DFT results

GGA-PBE run on In₃Ga₂AlP₆ [No. 1], Hg_In (site 1 of 2), 1/9 substitution finished: computed largest gap near EF = 1.101 eV, computed ε(lowest unoccupied) − ε(highest occupied) = 0.000 eV
PBE0@PBE run on H₄AsF [No. 186], O_F, 1/6 substitution (remark: doubtful) finished: computed largest gap near EF = 3.566 eV